1. orthorhombic ZrSc₂N₃ (space group Immm, no. 71), -1.5% uniaxial strain along [010]: AM05 density of states within about 0.2 eV of the Fermi level 0.187 states/eV per atom
2. orthorhombic SnTaTi₂ (space group Cmcm, no. 63): r2SCAN+SOC density of states within about 0.2 eV of the Fermi level 0.814 states/eV per atom
3. tetragonal Al₂ZnSc₃ (space group P4/mmm, no. 123): HSE06 density of states within about 0.2 eV of the Fermi level 0.397 states/eV per atom
4. orthorhombic AuPtMo₂ (space group Cmmm, no. 65): r2SCAN density of states within about 0.2 eV of the Fermi level 0.851 states/eV per atom, mean Fermi velocity 3.871 10⁵ m/s, Drude plasma energy (mean over directions) 6.048 eV, resistivity times mean free path, ρλ (mean over directions) 7.854 10⁻¹⁶ Ω m²
5. trigonal MoV₂ (space group P3̄m1, no. 164): SCAN density of states within about 0.2 eV of the Fermi level 1.089 states/eV per atom, mean Fermi velocity 3.502 10⁵ m/s
6. C54 TiGe2 (space group Fddd), -1.5% uniaxial strain along [001]: r2SCAN density of states within about 0.2 eV of the Fermi level 0.319 states/eV per atom, energy relative to the unstrained cell 3.371 meV/atom, uniaxial stress, positive in tension -4.840 GPa
7. hexagonal AgNa₃Te (space group P6₃/m, no. 176): PBEsol (remark: doubtful) density of states within about 0.2 eV of the Fermi level 0.209 states/eV per atom
8. ScIr2Ga2 (space group I4/mmm): HSE06 density of states within about 0.2 eV of the Fermi level 0.354 states/eV per atom, shear modulus (Hill average) 41.21 GPa, Young's modulus (Hill average) 113.7 GPa, elastic constant C11 221.9 GPa, elastic constant C12 131.3 GPa, elastic constant C13 117.8 GPa